DFT results

HSE06 run on Pb2Ge3C [Cm] finished: calculated band gap = 0.00 eV
GW (G₀W₀@r2SCAN) run on thortveitite-type In2Si2O7, -2.4% uniaxial deformation along [010] finished: calculated band gap = 5.34 eV
HSE12s run on SrBi2ZrO6 [R3] finished: calculated band gap = 4.32 eV
PBEsol run on SrCdOSe [P63mc] finished: calculated band gap = 1.40 eV